Computed values

| Crystal | Space group | Case | Theory | Result |
|---|---|---|---|---|
| ordered Si0.5Ge2.5N4 | #6 | uniaxial strain ∥ [001]: +1.5%, transverse dimensions constant | PBE+D3 | calculated band gap 2.34 eV |
| K2LiSb | #63 | - | PBE+U | electron effective mass 0.16 electron masses |